Calculated properties

Calculations on orthorhombic Sc2Zn3In3 (Pmmm) with r2SCAN+SOC yield a formation energy per atom of -0.37 eV atom⁻¹.

Calculations on the (001) surface of tetragonal Zr8Bi (I4/mmm) (d_slab = 8.4 Å) with SOGGA (remark: doubtful: it includes the strain energy of another functional's geometry) yield a specific surface energy of 1.69 J/m^2.

With DFT-r2SCAN, we obtain for the Cd(In) defect (12-fold site) in tetragonal HfCoIn5 (P4/mmm) (1 in every 20 substituted) a lattice constant a of 4.465 Å, a lattice parameter c of 7.221 Å, a ⟨d_NN⟩ (dopant site, 12-fold coordination) of 3.113 Å and an atomic volume change ΔΩ/Ω_0 of -0.596 %.

Calculations on hexagonal La2Cu3Al (P63/mmc) with BEEF-vdW yield a DOS within ~0.4 eV of E_F of 0.528 states/eV per atom.

Calculations on Ti8Al2C3NO2 (Cm) with DFT-r2SCAN yield a DOS within ~0.4 eV of E_F of 0.297 states/eV per atom and an excess enthalpy over a mechanical mixture of P-6m2 Ti4AlC2O and P-6m2 Ti4AlN2O of -15.55 meV atom⁻¹.

Calculations on CoCu3 (P-6m2) with r2SCAN-L yield a magnetic moment per atom of 0.39 Bohr magnetons per atom.

Calculations on orthorhombic CoNiSi (Pnma) with optB86b-vdW yield a computed electronic band gap of 0.00 eV.

With N12, we obtain for the neutral N(As) defect in hexagonal LaZnAsN (P63mc) (periodic cell with 32 atoms) a DOS within ~0.4 eV of E_F of 0.758 states/eV per atom.

With rev-vdW-DF2, we obtain for the Pb(P) defect (site 5 of 7) in monoclinic Ag3P11 (Cm) (1 in every 22 substituted) (remark: doubtful: it includes the strain energy of another functional's geometry) a ΔE_sub of 1.01 eV.

Calculations on rhombohedral discandium carbide (Sc2C) (R-3m) with DFT-PBEsol yield a DOS within ~0.4 eV of E_F of 0.759 states/eV per atom.

With DFT (LDA), we obtain for a (100) film of ScZrIn (about 8 Å thick) a work function φ of 3.36 eV.

Calculations on Sb substituting for Al in MnAl (P4/mmm) (1 in 16) with DFT-PBEsol yield a ΔE_sub of 1.19 eV.

Calculations on the neutral Hf(Pt) defect (site 2 of 2) in monoclinic ordered Hf0.5Ti0.5PtSe4 (C2) (36-atom host supercell, chemical potentials taken from the elemental phases) with optB88-vdW (remark: doubtful: it includes the strain energy of another functional's geometry) yield a formation energy E_f of -3.17 eV.

With MACE-MPA-0 (machine-learned potential), we obtain for orthorhombic La2Ir2Ni (Immm) a modulus of rigidity (Hill average) of 18.23 GPa, an E_VRH of 51.72 GPa, a Poisson's ratio (Hill) of 0.418, a longitudinal sound velocity v_l (polycrystalline) of 3.400 km/s, a polycrystalline transverse sound velocity of 1.273 km/s and a Debye temperature from elastic wave velocities of 155.2 K.

Calculations on the Cu(Ag) defect in tetragonal La2AgBi (P4/mmm) (1 in every 8 substituted) with DFT-HSE06 yield a DOS within ~0.4 eV of E_F of 0.704 states/eV per atom.

With OFR2, we obtain for hexagonal Co2Al5 (P63/mmc) (remark: doubtful: it includes the strain energy of another functional's geometry) a formation energy per atom of -0.46 eV atom⁻¹. Measurements on it find a formation enthalpy of -294 kJ/mol, or -0.435 eV/atom (ε).

With BEEF-vdW, we obtain for the (100) surface of monoclinic Ni4CuSn (C2/m) (d_slab = 11.5 Å) (remark: doubtful: it includes the strain energy of another functional's geometry) a specific surface energy of 2.02 J/m^2.

With DFT-PBEsol, we obtain for trigonal Co4NiCu (P3m1) a formation energy per atom of 0.02 eV atom⁻¹.

Calculations on cubic cadmium sulfide (F-43m) with DFT-HSE06 yield a computed width of the largest electronic gap close to E_F of 2.176 eV and a computed electronic gap between occupied and empty levels of 2.176 eV. In the lab, CdS (F-43m) shows a band gap of 2.4 eV (zincblende, 300 K, direct).

Calculations on a (100) film of AlB2P2As (about 9 Å thick (on the ordered crystal's own axes)) with DFT-PBEsol yield a lattice constant a of 3.436 Å, a b of 15.20 Å, a mean NN distance of 2.049 Å and a thickness excluding van der Waals radii of 7.506 Å.

With DFT-r2SCAN, we obtain for the neutral O(i) defect in cubic LiSr4Fe3O12 (Im-3m) (periodic cell with 40 atoms) a maximum change in position of a host atom of 0.328 Å.

Calculations on orthorhombic Mg2InCuAl3Ge2 (Amm2) with DFT-r2SCAN yield a mean bond length at the In site for 11-fold coordination of 3.019 Å.

With DFT-PBEsol, we obtain for the neutral H(i) defect in tetragonal LaInO (P4/nmm) (periodic cell with 24 atoms) a DOS within ~0.4 eV of E_F of 0.389 states/eV per atom.

With r2SCAN+D3(BJ)-ATM, we obtain for the Cl(N) defect in zincblende indium nitride (1 in every 16 substituted) (remark: doubtful) a ΔE_sub of 0.58 eV.